Computed values

formula, space group, case, theory, thickness for an optical density of 3 at 193 nm [nm], film's refractive index n at 193 nm, film's extinction coefficient k at 193 nm
Y₂RhSi₂, C2/m, gap: HSE06, "r²SCAN, with independent particles", 56, 1.82, 1.92
ZnAl₂, P3̄m1, gap: HSE06, "r²SCAN+D4, with independent particles", 55, 0.17, 2.19
Na₃Pd₂O₄, Cmcm, gap: own, "r²SCAN, with independent particles", 76, 1.58, 1.42
PdTi₂Se₄, C2/m, gap: HSE06, "r²SCAN+rVV10, with independent particles", 67, 1.57, 1.62
B2 ScPt, -, gap: HSE06, "r²SCAN, with independent particles", 40, 1.61, 2.69
Ga₂GeTe, I4̄2d, gap: HSE06, "r²SCAN+rVV10 with the gap of HSE06, with independent particles", 42, 1.21, 2.63
YPtBi, F4̄3m, gap: HSE06, "r²SCAN, with independent particles", 41, 1.68, 2.59
TiFeSb, F-43m, gap: HSE06, "r²SCAN+rVV10, with independent particles", 52, 1.63, 2.06